First-principles data

When rhombohedral BiMgO3 (R3, rhombohedral) is calculated with r2SCAN, the shear modulus G is 59 GPa and the tensile modulus is 152 GPa.

We ran r2SCAN on monoclinic FeCo3B4 (Pm, monoclinic) and found that its shear modulus G is 157 GPa and its tensile modulus is 400 GPa.

We ran r2SCAN on tetragonal Na2BaTa2O7 (I4/mmm, tetragonal) and found that its shear modulus G is 60 GPa and its tensile modulus is 155 GPa.

When orthorhombic ScVO3 (Ibca, orthorhombic) is calculated with r²SCAN+U+rVV10, the shear modulus G is 87 GPa and the tensile modulus is 228 GPa.

When monoclinic LiMn10O20 (C2/c, monoclinic) is calculated with r²SCAN+U, the shear modulus G is 72 GPa and the tensile modulus is 180 GPa.

When orthorhombic VRe2O9 (Cmc21, orthorhombic) is calculated with r²SCAN+rVV10, the shear modulus G is 25 GPa and the tensile modulus is 61 GPa.

We ran r²SCAN+rVV10 on monoclinic Zr4AsTe5 (C2/m, monoclinic) and found that its shear modulus G is 36 GPa and its tensile modulus is 90 GPa.

We ran r2SCAN on orthorhombic MgInGaO4 (Imma, orthorhombic) and found that its shear modulus G is 85 GPa and its tensile modulus is 220 GPa.

We ran r2SCAN on orthorhombic SrCa2Rh6P6 (Immm, orthorhombic) and found that its shear modulus G is 48 GPa and its tensile modulus is 125 GPa.

When tetragonal WRu5Si4 (P4/mmm, tetragonal) is calculated with r2SCAN, the shear modulus G is 126 GPa and the tensile modulus is 331 GPa.

We ran r²SCAN+rVV10 on hexagonal BiInO2 (P63/mmc, hexagonal) and found that its shear modulus G is 41 GPa and its tensile modulus is 111 GPa.

We ran r2SCAN on Ca3Al2O6 (I4/mmm) and found that its shear modulus G is 79 GPa and its tensile modulus is 202 GPa. In the lab, Ca3Al2O6 (Pa-3) shows a Young's modulus of 145 GPa.

We ran r²SCAN+rVV10 on tetragonal PtIn5 (I4/mcm, tetragonal) (NM calculation) and found that its shear modulus G is 34.5 GPa and its tensile modulus is 89.9 GPa.

When rhombohedral K4ZnP2 (R-3m, rhombohedral) is calculated with r2SCAN, the shear modulus G is 9 GPa and the tensile modulus is 23 GPa.

When orthorhombic Ni5GeO4(BO3)2 (Pnma, orthorhombic) is calculated with r²SCAN+U, the shear modulus G is 88 GPa and the tensile modulus is 230 GPa.

We ran r2SCAN on hexagonal ScBC (P63/mmc, hexagonal) and found that its shear modulus G is 225 GPa and its tensile modulus is 510 GPa.